Calculated properties

anatase TiO2(001) hydroxylated to 4.7 terminal OH groups/nm², Cl atom (in ClHOTi; bonded to Ti) of the adsorbed product of the step (O)2TiCl2* + H2O → (O)2TiCl(OH)* + HCl (earlier: TiCl4 binds at O-H and loses Cl as HCl, then the grafted group loses Cl as HCl to another O-H), θ = 0.78 nm⁻² / PBEsol ΔSCF on r2SCAN+rVV10 geometries (remark: not checked against measurements; the real surface's full reconstruction is left out; the product may have lower forms) / Cl 2p3/2 XPS chemical shift referenced to the Cl atom bonded to Ti in the free TiCl4 molecule: -1.83 eV
cubic MgZn3Se4 (space group No. 215), Au_Mg defect, ordered alloy / r2SCAN (remark: this charge state isn't settled) / d_NN(Au–Se) at q = +1: 2.52 Å / off-centre displacement of the Au atom at charge +1: 0.21 Å
cubic HfN (space group No. 225), freestanding 1.13 nm thick membrane with (100) surface orientation, made, 5-atomic-layer-thick film / PBEsol on rescaled r2SCAN geometries / electronic density of states at the Fermi energy, N(E_F): 0.300 states/(eV atom)
H-decorated V_O near the interface between the (100) face of orthorhombic HfO2 and amorphous SiO2, orthorhombic HfO2 side, distance to interface 1 = 0.7 Å / r2SCAN (remark: one site in one model; not checked against measurements) / binding energy (positive if bound) relative to interstitial H 6.1 Å into the orthorhombic HfO2 (Fermi level at the CBM of orthorhombic HfO2): 0.45 eV